Computed values

HSE06 (relaxed in HSE06) run on single N-for-O substitution in amorphous-phase InGaZnO4, at an O site originally bonded to Zn at 1.97 Å, In at 2.06 Å, In at 2.20 Å, In at 2.21 Å (remark: a learned potential made the glass; not checked against measurements, and a related check on crystals missed; one site in one model) finished: effective correlation energy U_eff = 0.54 eV
DFT (r2SCAN) run on C interstitial at SiO2/4H-SiC interfaces on the two polar faces, 2.4 Å into the 4H-SiC from interface 2, the C face, (000-1), of 4H-SiC against SiO2, bonded to 2 C at charge +2, bonded to 2 C + 2 Si at charge -2 (remark: one site in one model; the same calculation in HSE06 missed its lab check) finished: U_eff (q = +1) = 0.30 eV, U_eff (q = 0) = 1.32 eV, U_eff (q = -1) = 0.50 eV